{"compound": "In4Al2N3AsP2", "space_group": "R3, #146", "method": "r²SCAN", "D(E) averaged from about 0.4 eV below to about 0.4 eV above EF [states/eV per atom]": 0.251}
{"compound": "Mn2Ga5", "space_group": "P4/mbm, #127", "system": "Cr_Mn defect, 1/12 substitution", "method": "r²SCAN", "ΔE_sub [eV]": 0.29}